Computed values

With PBEsol, we obtain for randomly placed Mg atoms on Al sites in IrAl (space group Pm-3m) (6.1 per 100 lattice sites, or 12% of the Al sites) a r.m.s. atomic displacement √⟨u²⟩ relative to the lattice sites of 0.03 angstrom and an ε₁,max over all cells, relative to the perfect crystal at equal volume, ±2 points of 0.1 %. With ωB97M-V//ωB97X-D3(BJ), we obtain for the gas-phase dissociative ionization e⁻ + NbCl4(OSiMe3) → NbCl4 + OSiMe3⁺ (rearranged) + 2 e⁻ (remark: not checked against measurements) a thermodynamic threshold (T = 0 K) of 9.91 eV. Calculations on the gas-phase ligand exchange CrO2Cl2 + Al(N(CH3)2)3 → CrO2(N(CH3)2)Cl + Al(N(CH3)2)2Cl with transition-state theory with Eckart tunneling on ωB97M-V//ωB97X-D3(BJ) (remark: not checked against measurements; part of the path wasn't followed, so the barrier may be higher; overstated, as the saddle lies below the reactants) yield a log10 of the ratio of reaction rate to collision rate at 100 °C in the high-pressure limit of -2.9, a log10 of the ratio of reaction rate to collision rate at 200 °C in the high-pressure limit of -3.6, a log10 of the ratio of reaction rate to collision rate at 300 °C in the high-pressure limit of -4.0 and a log10 of the ratio of reaction rate to collision rate at 400 °C in the high-pressure limit of -4.3. Calculations on the reaction Si-H* + Ta(NtBu)(NEt2)3 → Si-Ta(NtBu)(NEt2)2* + HNEt2 (ligand exchange on a hydrogen-ended surface) on Si(100)-(2×1), with one H on each dimer atom (1.18 nm² cell) with HSE06-D3(BJ)//r2SCAN+rVV10 with a ωB97M-V cluster correction (remark: not checked against measurements) yield a ΔE_rxn (separated reactants → separated products) of -0.14 eV. With HSE06-D3(BJ)//r2SCAN+rVV10, we obtain for the reaction H2O → OH* + H* (dissociative adsorption) on (0001)-oriented SiO2 in the α-quartz phase with an uncovered, siloxane-bridged surface (1.44 nm² cell) (remark: not checked against measurements) a ΔE from the isolated reactants to the product at the lowest-energy site found of -0.62 eV. With r2SCAN, we obtain for O solute atom at a CSL interface of Cu(111) and W(110) (most stable site, one solute atom per 1.11 nm², matched at 10:8 surface cells, rotated by 5.3°, W strained by -0.3% and -2.3%) (remark: an idealized interface, with no sites tried inside the W) a shortest O–W interatomic distance involving the solute of 2.00 angstrom, a shortest O–Cu interatomic distance involving the solute of 2.14 angstrom, a Q_Bader(O solute) of -1.18 e and a site volume of the O solute from Voronoi tessellation of 11.8 Å³. Calculations on the band of the bend of OH bonded to In and Zr (the 3rd highest in wavenumber of 3 such; one mode per cell) at the reacting site after the step O-ZrCl3* + H2O → O-ZrCl2(OH)* + HCl (earlier: ZrCl4 binds at O-H and loses Cl as HCl) on amorphous InGaZnO4 with a surface OH density of 6.9 nm⁻² (1.2 nm² cell) with PBEsol (remark: not checked against measurements; one small patch, and a learned potential made the glass; other bonds also changed, which the equation doesn't show; the product may have lower forms; rough, from few k-points) yield an infrared band strength per cell, summed over the two in-plane axes of 120 km/mol. Calculations on near-interface H interstitial in the h-BN/ML WSe2 heterostructure (3.3 Å into the h-BN from interface 2, bonded to 1 N at charge +1, bonded to 2 B at charge -1) with TASK (remark: one site in one model; includes a wider rearrangement of the stack; not converged with the cell's size; the same calculation in HSE06 missed its lab check) yield an effective electron correlation energy, U_eff, of the defect in charge state 0 of -1.80 eV. Calculations on the vapor-phase conversion of RuOF4 and SiCl4 into RuOClF3 and SiCl3F by exchange of ligands with ωB97M-V//ωB97X-D3(BJ) yield an Eckart tunneling correction factor for the highest transition state at 100 °C of 1, an Eckart tunneling correction factor for the highest transition state at 200 °C of 1, an Eckart tunneling correction factor for the highest transition state at 300 °C of 1 and an Eckart tunneling correction factor for the highest transition state at 400 °C of 1. Calculations on an O atom (neighbours Ga at 1.88 Å (which has 4 O), Ga at 1.91 Å (4 O), In at 2.30 Å (6 O), In at 2.34 Å (6 O); 3.99 Å from the defect) at an O vacancy holding one H (charge +1; as H on metal; the missing O was bonded to 3 In and 1 Ga; nearest metals In at 2.2 Å, In at 2.2 Å, In at 2.2 Å, Ga at 2.3 Å and Ga at 4.0 Å) in a-In-Ga-O (cation ratio In:Ga = 2:1) with r2SCAN (remark: such values missed their lab check; a learned potential made the glass) yield an electric quadrupole coupling constant C_Q of the O-17 nucleus of -3.99 MHz and an asymmetry parameter of the nuclear quadrupole interaction of 0.22. Calculations on Ni interstitial in a-SiOCN with 11% H (charge 0, mean over cells) with r2SCAN (remark: the glass is a bond-switching model) yield a q_Bader(Ni) at the starting point of migration of -0.02 e, a total magnetization at the starting point of the migration path of 0.0 μ_B, a minimum Ni–neighbour separation at the beginning of the migration path of 1.88 angstrom and an elastic strain energy of the glass network at the start of migration of 1.93 eV. Calculations on the titanium–hydrogen complex (Ti_{Hf}–H_{i}) in hafnium(IV) silicate (HfSiO4) (space group #141) (in its lowest form at each charge) with r2SCAN (remark: the pair may not be bound; the supercell may bias an open shell's anisotropy; not checked against measurements) yield a biaxial strain coefficient of the formation energy ((001) plane, tensile strain positive) in charge state -2, Fermi energy at the valence-band maximum of 34 meV/%, a dE_f/dε for uniaxial stress ∥ [100] (ε > 0 in tension, q = -2, EF = E_VBM, min. over orientations) of -9 meV/% and a formation energy change per unit tensile strain under [100] uniaxial stress, highest value over orientations, q = -2, EF at the valence band maximum of 41 meV/%. With ωB97X-D3(BJ), we obtain for gaseous Ta((CH3)3CN)(N(CH3)2)2(CH3) a net dipole moment of 1.93 D. Calculations on the transition state of the gas-phase protolysis Pt(MeCp)(CH3)3 + CH3CH2OH → Pt(CH3CH2O)(CH3)3 + MeCpH (singlet path; MeCpH: 1-methylcyclopentadiene) with ωB97X-D3(BJ) yield a Pt-C distance (breaking bond) of 2.40 angstrom, a Pt-C Mayer bond order (breaking bond) of 0.61, a H-O distance (breaking bond) of 1.43 angstrom, a H-O Mayer bond order (breaking bond) of 0.24, a d(Pt–O) of the forming bond of 2.11 angstrom and a Pt–O Mayer bond order (forming bond) of 0.40. Calculations on sodium in an interstitial position (Na_{i}) in trimolybdenum silicide (Mo3Si) (space group #223) with optB86b-vdW on r2SCAN geometries (remark: not checked against measurements) yield a solution energy of Na relative to bulk Na of 9.29 eV. With HSE06 on r2SCAN+rVV10 geometries, we obtain for rs-AlN with 4.17 cation% Be and 4.17 cation% Sn (stress-free, one quasi-random Al44Be2Sn2N48 cell) (remark: the same calculation in r2SCAN+rVV10 missed its lab check) a relative energy (wurtzite phase = 0) of 346.6 meV per formula unit. With r2SCAN+rVV10, we obtain for CaTiO3 in the perovskite structure with 4 La and 4 Sc substituting for Ca and Ti, respectively, per 8 f.u. (one quasi-random cell, stress-free, space group P1, pseudocubic axes a ≤ b ≤ c) (remark: not checked against measurements; the perovskite cell's tilts and polarity may come from its cation order; includes local shifts around the defects) a mean Ti polar displacement along the a axis of 0.031 angstrom, a mean polar displacement Δ_Ti along b of 0.017 angstrom and an average polar displacement of Ti along c of 0.044 angstrom. With ωB97X-V, we obtain for the product adduct in the gas-phase ligand-exchange reaction of MoO(CH3)2Cl2 with Al(CH3)3 to give MoO(CH3)3Cl and Al(CH3)2Cl (singlet) an additional inter-reactant O–Al bond distance of 1.93 angstrom, a MBO(O–Al) for the additional bond between reactants 1 and 2 of 0.51 and a net charge of the first reactant fragment from Hirshfeld population analysis of -0.01 e. Calculations on the band of the Si-N stretch of NH2 bonded to Si (one mode per cell) at the reacting site after the step N-H* + SiH3(NiPr2) → N-SiH3* + HNiPr2 on β-Si3N4(0001) (NH2: 6.0 nm⁻², NH: 6.0 nm⁻²) (1.5 nm² cell) with PBEsol (remark: the product may have lower forms) yield an average bond length for the stretching mode of 1.731 angstrom. Calculations on gaseous Ir(thd)(CO)2 (name: dicarbonyl(2,2,6,6-tetramethyl-3,5-heptanedionato)iridium) with binary-encounter-Bethe (BEB) theory on G0W0 levels//ωB97X-D3(BJ) (remark: not checked against measurements) yield an electron-impact total ionization cross section (TICS) at 10 eV of 0.735 Å², an electron-impact total ionization cross section (TICS) at 12 eV of 2.21 Å², an electron-impact total ionization cross section (TICS) at 15 eV of 6.22 Å², an electron-impact total ionization cross section (TICS) at 20 eV of 15.7 Å², an electron-impact total ionization cross section (TICS) at 30 eV of 30.1 Å² and an electron-impact total ionization cross section (TICS) at 50 eV of 42.3 Å². With LDA on r2SCAN+rVV10 geometries, we obtain for a free-standing (100) film of 6 cation layers cut from rutile (P42/mnm) GeO2 (2×2 cell, with 5 H2O taken up on each face per 51 Å² cell) (remark: not checked against measurements) an excess energy over bulk rutile (space group P42/mnm) and isolated H2O at 0 K of -254.2 meV per cation. With transition-state theory with Eckart tunneling on PBE0-D3(BJ)//ωB97X-D3(BJ), we obtain for the protolytic elimination of CH4 from Ta(CH3)(OH)2Cl2 + H2O to form Ta(OH)3Cl2 in the gas phase (remark: the same calculation in ωB97M-V missed its lab check on rates) a log10(k∞/cm³ molecule⁻¹ s⁻¹) at 100 °C of -15.8, a log10(k∞/cm³ molecule⁻¹ s⁻¹) at 200 °C of -15.4, a log10(k∞/cm³ molecule⁻¹ s⁻¹) at 300 °C of -15.0 and a log10(k∞/cm³ molecule⁻¹ s⁻¹) at 400 °C of -14.8. Calculations on a shorted capacitor of tetragonal (P4mm) PbZr0.5Ti0.5O3 (001) between Cr(001) electrodes (16 cation planes thick, ending in (Zr,Ti)O2 below and PbO above, ordered alloy, bcc Cr strained to fit the film, abrupt single-domain model, polarized away from the top interface) with PBEsol on r2SCAN+rVV10 geometries (remark: not checked against measurements; sensitive to spin; carriers spilled into the film in r2SCAN+rVV10, so barriers and fields reflect a pinned band edge, not the interface) yield a through-thickness electric field in the film (positive along P, negative against it) of -0.8 MV/cm. Calculations on the reaction Sb(CH3)3(g) → Sb(CH3)2* + CH3* (dissociative adsorption; Sb(CH3)2 goes to the As atom and CH3 to the Al atom) at two bonded surface atoms (bare Al and bare As) on clean AlAs(110) (1.36 nm² cell) with r2SCAN+rVV10 (remark: not checked against measurements) yield a pre-reaction adsorption energy (negative = energetically favorable) of -1.27 eV and an energy of reaction from isolated reactants to product of -1.65 eV. With HSE06, we obtain for the germanium–yttrium complex (Ge_{Zr}–Y_{Zr}) in monoclinic zirconium(IV) oxide (space group #14) (charge 0, spin 1/2, about C1 symmetry, nucleus: Ge with 6 O at 1.86 to 2.02 Å, part of the defect, 2.87 Å from the atom with the most spin) (remark: a lower, rearranged state exists) a germanium-73 quadrupole coupling constant (QCC) of -4.38 MHz, a nuclear quadrupole coupling asymmetry η of 0.81, a spin-up minus spin-down electron count in the atom's Voronoi cell of -0.005 electrons, a s-projected spin magnetization within the atom's PAW sphere of -0.002 electrons, a spin-up minus spin-down p occupation in the atom's PAW sphere of -0.004 electrons and a d-orbital spin population in the atom's PAW sphere of -0.001 electrons. Calculations on the reaction Ga(SCH3)* + 2 F* → Ga vacancy + GaF2(SCH3)(g) at a top Ga atom (originally bonded to 5 F) on GaF3(01-12) (5-fold-coordinated site) (2.01 nm² cell) with rev-vdW-DF2//r2SCAN+rVV10 (remark: not checked against measurements) yield a desorption energy (E_des) of the etch product of 3.75 eV. Calculations on Ni on Ga's site in zinc-blende GaP (space group F-43m) (net spin 2 μB at charge -1 and 1 μB at charge -2) with HISS (remark: such values missed their lab check) yield a PL FWHM (0 K, electron capture, initial charge -1) of 0.14 eV and an emission FWHM at 0 K for hole capture in charge state -2 of 0.16 eV. With r2SCAN+rVV10, we obtain for a free-standing (100) film of 6 cation layers cut from polar orthorhombic (Pca21) Hf0.5Zr0.5O2 (polar axis c, Hf and Zr in alternate planes, 1×2 cell, bare, doped with 2 Ga for Hf and 1 O vacancy per 51 Å² cell, dopants in the second cation layer at the face with the lower vacuum level before doping) (remark: not checked against measurements; the doped film is only metastable) a mean bond-vector displacement upon doping in cation plane 1, counted from the undoped film's higher-vacuum-level face of 0.06 angstrom, a mean bond-vector displacement upon doping in cation plane 2, counted from the undoped film's higher-vacuum-level face of 0.09 angstrom, a mean bond-vector displacement upon doping in cation plane 3, counted from the undoped film's higher-vacuum-level face of 0.22 angstrom, a mean bond-vector displacement upon doping in cation plane 4, counted from the undoped film's higher-vacuum-level face of 0.66 angstrom, a mean bond-vector displacement upon doping in cation plane 5, counted from the undoped film's higher-vacuum-level face of 0.74 angstrom and a mean bond-vector displacement upon doping in cation plane 6, counted from the undoped film's higher-vacuum-level face of 0.61 angstrom. With r2SCAN+rVV10 on r2SCAN geometries, we obtain for an isolated Ag atom dissolved interstitially in an amorphous Si-rich SiN:H dielectric (H atomic fraction 13%) (Fermi level at mid-gap) (remark: not checked against measurements; the glass is a bond-switching model; no lower charge was tried) an equilibrium charge state of -1 e. With RPBE//rev-vdW-DF2, we obtain for H2* → 2 H* on the (111) facet of Al3Sc, Al/Sc-terminated and precovered with 6.0 I per nm² (1.16 nm² cell) (remark: it binds differently on the clean surface) a transition-state destabilization relative to the clean surface, both energies referenced to the gas (positive = less stable) of 0.27 eV. Calculations on the titanium–vacancy complex (Ti_{In}–V_{O}) in bixbyite diindium trioxide (on the In site with 6 O neighbours at a mean 2.19 Å, net spin 1 μB at charge +2 and 0 μB at charge +1, in a metastable form at charge +1) with DD-r2SCAN (remark: a lower state was found; one charge is never the lowest (negative U); the pair isn't bound at some charges; such values missed their lab check) yield a Franck–Condon relaxation energy in charge state +2 after a vertical transition from charge state +1 of 0.70 eV, a Huang–Rhys factor on the q = +2 potential energy surface, starting from the q = +1 structure of 32, an accepting-mode phonon energy ħΩ for charge state +2, along the +2/+1 configuration coordinate of 16 meV and an accepting-mode phonon energy ħΩ for charge state +1, along the +2/+1 configuration coordinate of 16 meV. Calculations on a Ga atom (bonded to 6 O at 1.80 to 2.23 Å) in a-In-Ga-O (cation ratio In:Ga = 1:5) (defect-free, quenched sample 5) with r2SCAN (remark: such values missed their lab check; a learned potential made the glass) yield a ⁷¹Ga quadrupole coupling constant (C_Q) of -38.2 MHz and an asymmetry parameter of the nuclear quadrupole interaction of 0.19.